Relaxed structures from a DFT study of the aqueous equilibrium [TaO(OH)3(H2O)2] + C5H9NO4 ⇌ [Ta(C5H8NO4)(OH)4(H2O)] + H2O; ligand, in any protonation state: L-glutamate

They can include metastable forms and fragments. Learned potentials proposed many of the starting structures.

A dissolved species (5 C, 12 H, 1 N, 8 O and 1 Ta atoms, singlet), relaxed in B3LYP-D4 in a continuum of water:
27
pbc="F F F"
Ta 0.744 1.393 -1.358
N 1.449 -1.644 0.904
C -0.023 -1.81 0.713
C -0.771 -0.93 1.753
C -2.071 -0.27 1.294
C -1.897 0.859 0.29
O -0.68 1.309 0.151
O -2.852 1.321 -0.339
C -0.387 -1.526 -0.751
O 0.358 -0.684 -1.397
O -1.358 -2.096 -1.242
H 1.756 -0.657 0.661
H 1.71 -1.834 1.88
H -0.256 -2.867 0.89
H -0.085 -0.14 2.091
H -0.984 -1.562 2.626
H -2.79 -0.992 0.88
H -2.565 0.178 2.173
O 1.885 1.024 -2.866
O 2.053 0.919 0.104
O -0.806 1.839 -2.466
O 1.234 3.247 -1.123
H 1.982 -2.298 0.317
H 1.879 0.234 -3.427
H 2.202 1.512 0.855
H -1.687 1.93 -2.059
H 1.959 3.544 -0.553

A dissolved species (5 C, 14 H, 1 N, 9 O and 1 Ta atoms, singlet), relaxed in B3LYP-D4 in a continuum of water:
30
pbc="F F F"
Ta -1.837 -1.403 -0.059
N 0.602 2.121 -0.691
C 1.885 1.49 -0.262
C 1.959 1.353 1.262
C 0.851 0.539 1.957
C 0.877 -0.938 1.617
O 0.04 -1.343 0.697
O 1.661 -1.714 2.159
C 2.125 0.198 -1.076
O 1.375 0.014 -2.084
O 3.062 -0.537 -0.71
H 0.623 2.327 -1.696
H 0.442 3.006 -0.194
H 2.685 2.183 -0.567
H 2.943 0.927 1.503
H 1.944 2.368 1.689
H -0.141 0.951 1.729
H 1.013 0.626 3.041
O -3.43 -1.334 -1.183
O -1.975 -3.328 -0.092
O -2.618 -1.23 1.689
O -1.644 0.551 -0.419
O -0.592 -1.673 -1.9
H -0.236 1.494 -0.532
H -3.774 -0.544 -1.622
H -2.116 -4.003 -0.771
H -2.557 -0.432 2.237
H -2.266 1.041 -0.975
H 0.181 -1.033 -2.009
H -1.081 -1.678 -2.738

A dissolved species (5 C, 10 H, 1 N, 7 O and 1 Ta atoms, singlet), relaxed in B3LYP-D4 in a continuum of water:
24
pbc="F F F"
Ta -0.031 0.261 -1.84
N -1.318 0.186 0.105
C -0.595 0.772 1.256
C 0.061 -0.294 2.159
C 0.655 -1.542 1.479
C 1.71 -1.283 0.425
O 1.279 -0.763 -0.698
O 2.896 -1.556 0.587
C 0.402 1.809 0.719
O 0.581 1.794 -0.573
O 0.968 2.594 1.471
H -2.161 0.735 -0.085
H -1.655 -0.757 0.321
H -1.294 1.341 1.887
H 0.83 0.208 2.765
H -0.708 -0.653 2.859
H 1.099 -2.173 2.26
H -0.145 -2.129 1
O -0.781 -1.435 -2.35
O -1.454 1.304 -2.522
O 1.252 0.664 -3.209
H -0.618 -2.283 -1.911
H -2.284 1.757 -2.322
H 1.312 1.444 -3.782

A dissolved species (5 C, 14 H, 1 N, 9 O and 1 Ta atoms, singlet), relaxed in B3LYP-D4 in a continuum of water:
30
pbc="F F F"
Ta -0.987 1.303 1.831
N 2.862 -0.677 -0.337
C 1.762 -0.164 -1.209
C 0.7 -1.261 -1.355
C -0.54 -0.786 -2.128
C -1.665 -1.796 -2.058
O -2.332 -1.881 -0.92
O -1.969 -2.52 -2.999
C 1.133 1.08 -0.566
O 0.839 0.94 0.675
O 0.874 2.063 -1.267
H 3.258 -1.549 -0.717
H 3.634 0 -0.254
H 2.209 0.103 -2.174
H 0.409 -1.588 -0.345
H 1.155 -2.123 -1.867
H -0.293 -0.611 -3.183
H -0.922 0.154 -1.703
O -1.633 -0.513 1.138
O 0.085 0.342 3.168
O -0.306 3.029 2.502
O -1.561 2.124 0.166
O -2.63 1.507 2.853
H 2.518 -0.876 0.614
H -2.013 -1.256 -0.17
H -1.484 -1.252 1.746
H 0.948 -0.066 3.013
H 0.221 3.088 3.312
H -0.939 2.345 -0.553
H -3.332 0.841 2.787

A dissolved species with 12 outer waters (5 C, 34 H, 1 N, 19 O and 1 Ta atoms, singlet), relaxed in B3LYP-D4 in a continuum of water:
60
pbc="F F F"
Ta 1.071 1.195 0.861
N -0.687 0.754 2.387
C -0.248 1.025 3.773
C 0.151 -0.256 4.537
C 0.849 -1.374 3.742
C 2.135 -0.993 3.043
O 2.042 -0.15 2.059
O 3.227 -1.468 3.374
C 0.868 2.079 3.736
O 1.337 2.36 2.548
O 1.266 2.62 4.76
H -1.459 1.38 2.145
H -1.069 -0.19 2.297
H -1.063 1.495 4.343
H 0.769 0.041 5.397
H -0.77 -0.694 4.949
H 1.066 -2.199 4.433
H 0.172 -1.77 2.968
O 0.435 -0.328 -0.135
O -0.179 2.391 0.071
O 2.611 1.779 -0.08
H 0.517 -1.296 0.15
H -1.19 2.394 0.091
H 2.682 1.843 -1.082
O 0.545 -2.877 0.426
H -0.42 -3.061 0.314
H 0.944 -3.188 -0.417
O 2.592 1.821 -2.732
H 1.761 2.324 -2.86
H 2.294 0.89 -2.845
O -1.192 -4.354 -2.542
H -0.258 -4.038 -2.51
H -1.549 -4.005 -3.372
O -2.778 2.228 -0.044
H -2.921 2.742 -0.879
H -2.754 1.286 -0.329
O -2.234 -0.403 -0.856
H -2.294 -0.39 -1.823
H -1.27 -0.317 -0.662
O 1.383 -3.406 -2.189
H 2.17 -3.86 -2.526
H 1.457 -2.465 -2.483
O -0.146 2.696 -2.714
H -0.391 1.822 -3.058
H -0.1 2.568 -1.739
O -2.839 3.656 -2.386
H -3.421 3.227 -3.054
H -1.925 3.4 -2.631
O 1.313 -0.701 -2.729
H 0.572 -0.57 -3.341
H 0.945 -0.493 -1.837
O -2.138 -3.179 -0.206
H -2.281 -2.233 -0.425
H -1.908 -3.599 -1.069
O -4.609 2.485 -4.198
H -4.222 2.27 -5.061
H -4.95 1.639 -3.868
O 5.345 -0.61 1.776
H 4.608 -0.919 2.352
H 6.138 -1.021 2.15

A dissolved species with 12 outer waters (5 C, 34 H, 1 N, 19 O and 1 Ta atoms, singlet), relaxed in B3LYP-D4 in a continuum of water:
60
pbc="F F F"
Ta 0.52 1.093 0.598
N -0.745 0.858 2.564
C 0.084 1.16 3.751
C 0.621 -0.109 4.449
C 0.957 -1.327 3.57
C 1.991 -1.131 2.484
O 1.744 -0.224 1.587
O 3.017 -1.819 2.436
C 1.19 2.14 3.334
O 1.293 2.353 2.048
O 1.901 2.688 4.166
H -1.506 1.539 2.495
H -1.204 -0.052 2.654
H -0.512 1.707 4.497
H 1.498 0.179 5.047
H -0.147 -0.443 5.161
H 1.302 -2.137 4.225
H 0.048 -1.695 3.066
O -0.355 -0.47 -0.091
O -0.873 2.254 0.072
O 1.811 1.57 -0.738
H -0.14 -1.432 0.165
H -1.885 2.192 0.119
H 1.605 1.631 -1.715
O -3.102 -0.813 -0.371
H -2.143 -0.63 -0.241
H -3.235 -0.682 -1.337
O -0.834 3.459 -2.488
H -0.774 3.154 -1.559
H -0.174 2.898 -2.947
O 4.453 0.754 -0.691
H 4.807 0.958 -1.57
H 3.524 1.082 -0.709
O 0.128 -2.962 0.386
H 0.802 -3.109 -0.323
H -0.728 -3.32 0.053
O 1.087 1.582 -3.306
H 0.598 0.722 -3.308
H 1.755 1.526 -4.006
O -2.485 -3.559 -0.339
H -2.799 -2.624 -0.368
H -2.645 -3.905 -1.23
O -3.448 2.493 -2.698
H -3.365 1.547 -2.951
H -2.526 2.843 -2.731
O -3.458 1.985 0.016
H -3.499 1.003 0.009
H -3.569 2.229 -0.938
O -0.425 -0.639 -2.877
H -0.106 -1.515 -3.142
H -0.376 -0.624 -1.892
O 2.125 -3.05 -1.496
H 2.882 -2.621 -1.012
H 1.876 -2.41 -2.18
O -3.127 -0.254 -3.109
H -3.547 -0.786 -3.801
H -2.158 -0.442 -3.168
O 4.165 -1.938 -0.09
H 3.805 -1.879 0.826
H 4.3 -0.997 -0.355

A dissolved species with 12 outer waters (5 C, 36 H, 1 N, 20 O and 1 Ta atoms, singlet), relaxed in B3LYP-D4 in a continuum of water:
63
pbc="F F F"
Ta -0.369 1.742 -0.774
N 0.155 -1.95 0.408
C -1.33 -1.869 0.492
C -1.728 -1.341 1.901
C -2.888 -0.352 1.985
C -2.625 0.999 1.344
O -1.386 1.247 1.027
O -3.541 1.801 1.132
C -1.878 -1.063 -0.692
O -1.079 -0.227 -1.277
O -3.044 -1.249 -1.043
H 0.58 -0.99 0.371
H 0.545 -2.457 1.235
H -1.718 -2.888 0.365
H -0.841 -0.873 2.348
H -1.967 -2.213 2.524
H -3.818 -0.754 1.556
H -3.105 -0.157 3.049
O 0.318 1.887 -2.528
O 1.136 0.638 0.041
O -2.132 2.51 -1.251
O 0.364 3.318 -0.041
H 0.455 -2.448 -0.438
H 0.257 1.387 -3.407
H 1.636 1.03 0.772
H -2.791 2.578 -0.532
H 1.004 3.441 0.73
O 2.038 3.44 1.954
H 2.808 3.044 1.479
H 1.615 2.704 2.463
O 2.445 -0.638 2.952
H 2.043 -1.536 2.885
H 2.906 -0.51 2.11
O -3.68 0.833 -2.852
H -3.542 0.029 -2.305
H -3.138 1.506 -2.379
O 0.709 -1.654 -3.081
H 1.547 -1.386 -2.638
H 0.025 -1.249 -2.515
O 1.216 -3.104 2.743
H 0.562 -3.247 3.474
H 1.775 -3.896 2.72
O -2.474 0.49 -5.268
H -2.806 -0.341 -5.641
H -2.933 0.583 -4.391
O 2.849 -0.596 -1.662
H 2.259 -0.187 -0.976
H 3.482 -1.144 -1.173
O 4.08 2.504 0.357
H 4.432 1.629 0.581
H 3.739 2.408 -0.566
O 0.209 0.522 -4.736
H 0.429 -0.343 -4.317
H -0.753 0.462 -4.966
O 0.604 1.408 3.166
H -0.077 1.281 2.477
H 1.204 0.628 3.084
O -0.619 -3.332 4.741
H -1.493 -3.583 4.401
H -0.422 -3.991 5.425
O 3.212 2.123 -2.271
H 2.246 2.245 -2.369
H 3.293 1.147 -2.205

A dissolved species with 12 outer waters (5 C, 36 H, 1 N, 20 O and 1 Ta atoms, singlet), relaxed in B3LYP-D4 in a continuum of water:
63
pbc="F F F"
Ta -0.78 1.442 -1.074
N -0.054 -1.382 1.505
C -1.541 -1.354 1.557
C -2.012 -0.235 2.525
C -3.317 0.474 2.165
C -3.232 1.371 0.94
O -2.033 1.722 0.581
O -4.246 1.744 0.34
C -2.075 -1.239 0.123
O -1.353 -0.617 -0.737
O -3.17 -1.753 -0.135
H 0.306 -0.483 1.101
H 0.344 -1.502 2.443
H -1.873 -2.33 1.932
H -1.217 0.519 2.59
H -2.111 -0.683 3.523
H -4.156 -0.224 2.029
H -3.6 1.132 3.005
O 0.248 0.76 -2.515
O 0.612 1.099 0.34
O -2.458 1.685 -2.073
O -0.28 3.283 -1.214
H 0.273 -2.175 0.896
H 0.489 -0.149 -2.89
H 0.646 1.645 1.164
H -3.289 1.84 -1.592
H 0.639 3.639 -1.103
O 2.789 -2.179 -1.439
H 3.649 -2.6 -1.583
H 2.969 -1.34 -0.94
O 2.308 4.063 -1.057
H 2.539 4.858 -1.561
H 2.624 3.289 -1.601
O 2.884 4.133 1.617
H 3.753 3.733 1.769
H 2.751 4.099 0.637
O 0.838 2.647 2.572
H 1.132 2.153 3.352
H 1.617 3.2 2.293
O 0.991 -5.879 0.832
H 1.397 -6.53 0.238
H 1.572 -5.865 1.61
O -1.575 3.96 2.982
H -1.415 4.645 3.647
H -0.702 3.523 2.858
O 0.587 -3.392 -0.308
H 0.786 -4.274 0.084
H 1.432 -3.063 -0.696
O 3.064 0.198 -0.183
H 3.621 0.313 0.601
H 2.157 0.534 0.067
O 1.003 -1.538 -3.458
H 0.312 -2.23 -3.297
H 1.722 -1.775 -2.827
O -0.781 -3.497 -2.764
H -1.689 -3.115 -2.739
H -0.452 -3.501 -1.837
O -3.319 -2.337 -2.81
H -4.024 -2.992 -2.93
H -3.376 -2.07 -1.861
O 2.911 1.82 -2.428
H 1.991 1.527 -2.599
H 3.176 1.254 -1.669

A dissolved species with 12 outer waters (5 C, 38 H, 1 N, 21 O and 1 Ta atoms, singlet), relaxed in B3LYP-D4 in a continuum of water:
66
pbc="F F F"
Ta -1.274 -0.549 0.977
N 1.702 1.484 -0.981
C 2.887 0.612 -0.723
C 3.392 0.759 0.715
C 2.393 0.473 1.853
C 1.815 -0.926 1.818
O 0.689 -1.089 1.188
O 2.4 -1.883 2.337
C 2.645 -0.837 -1.203
O 1.665 -1.032 -1.999
O 3.454 -1.702 -0.837
H 1.364 1.36 -1.943
H 1.965 2.472 -0.877
H 3.682 0.985 -1.388
H 4.27 0.106 0.815
H 3.751 1.792 0.844
H 1.569 1.197 1.833
H 2.93 0.594 2.803
O -3.002 0.143 0.33
O -1.869 -2.374 0.863
O -1.54 -0.348 2.833
O -0.561 1.322 0.598
O -0.813 -0.82 -1.167
H 0.873 1.32 -0.34
H -3.015 1.041 -0.085
H -1.96 -2.933 0.048
H -1.827 0.442 3.387
H -1.16 1.906 0.085
H 0.138 -0.87 -1.453
H -1.307 -0.423 -1.929
O -2.645 2.651 -0.668
H -3.111 3.396 -0.26
H -2.744 2.758 -1.651
O 0.422 -3.463 -2.586
H 0.502 -3.592 -3.542
H 0.949 -2.652 -2.394
O -2.177 -3.671 -1.503
H -1.314 -3.512 -1.948
H -2.769 -2.932 -1.768
O 0.791 0.074 -4.358
H 1.215 -0.277 -3.541
H 1.215 0.931 -4.519
O -2.405 1.809 4.059
H -1.773 2.415 3.602
H -3.221 1.804 3.507
O 5.546 -3.991 4.676
H 5.341 -3.151 4.197
H 6.333 -4.338 4.231
O -2.877 2.677 -3.352
H -2.459 1.791 -3.49
H -2.301 3.306 -3.813
O -0.395 3.095 2.682
H -0.554 3.958 2.273
H -0.394 2.451 1.929
O -4.015 -1.55 -1.682
H -3.68 -0.95 -0.976
H -4.044 -0.999 -2.477
O -1.76 0.193 -3.475
H -0.855 0.183 -3.887
H -2.283 -0.451 -3.977
O 4.938 -1.654 3.337
H 4.012 -1.683 2.99
H 4.966 -0.875 3.913
O -4.568 1.267 2.412
H -5.073 1.957 1.957
H -4.072 0.807 1.698

A dissolved species with 12 outer waters (5 C, 38 H, 1 N, 21 O and 1 Ta atoms, singlet), relaxed in B3LYP-D4 in a continuum of water:
66
pbc="F F F"
Ta -0.597 -1.836 0.439
N 0.185 2.36 0.583
C 1.666 2.255 0.699
C 2.082 1.886 2.127
C 1.465 0.61 2.732
C 1.909 -0.657 2.035
O 1.204 -1.036 1.011
O 2.917 -1.275 2.395
C 2.226 1.358 -0.423
O 1.492 1.165 -1.438
O 3.382 0.904 -0.28
H -0.083 2.857 -0.272
H -0.234 2.884 1.394
H 2.067 3.261 0.493
H 3.178 1.821 2.147
H 1.805 2.727 2.78
H 0.368 0.663 2.711
H 1.782 0.55 3.782
O -2.279 -2.412 -0.464
O 0.127 -3.537 -0.066
O -1.015 -2.23 2.233
O -1.398 0.009 0.408
O 0.247 -1.178 -1.492
H -0.289 1.427 0.546
H -3.004 -1.771 -0.51
H 0.35 -3.89 -0.971
H -1.188 -1.721 3.078
H -1.861 0.336 -0.4
H 0.73 -0.31 -1.492
H -0.352 -1.167 -2.297
O -1.156 3.48 2.761
H -1.75 2.694 2.786
H -1.721 4.232 2.472
O 2.241 -2.45 -3.694
H 1.669 -1.752 -4.047
H 2.78 -2.002 -2.998
O -2.112 -3.63 -2.872
H -2.878 -4.183 -3.086
H -2.257 -3.29 -1.95
O 3.822 -3.114 0.445
H 3.85 -2.537 -0.348
H 3.483 -2.521 1.151
O -1.385 -1.066 -3.57
H -1.791 -1.958 -3.495
H -2.008 -0.448 -3.128
O -1.514 -0.746 4.358
H -2.199 -1.114 4.937
H -1.962 -0.032 3.838
O -2.535 1.079 2.614
H -2.174 0.67 1.78
H -3.499 1.078 2.514
O -0.471 2.41 -2.853
H 0.278 2.032 -2.33
H -0.451 3.363 -2.679
O 3.877 -1.33 -1.752
H 3.7 -0.471 -1.284
H 4.775 -1.248 -2.107
O -2.528 0.901 -1.95
H -1.855 1.556 -2.271
H -3.38 1.363 -1.961
O 0.571 -4.385 -2.577
H 1.138 -3.691 -2.991
H -0.35 -4.174 -2.845
O -2.638 5.684 1.909
H -3.233 6.048 2.584
H -3.216 5.499 1.151
